vdW-DF-C09 predicts that Au2GeS3 (Cc) has a calculated Eg of 0.28 eV. HSEsol gives Zr3Ag2PdAl3 (P-62m) (on the lattice of Zr3Rh2PdAl3) a calculated Eg of 0.00 eV.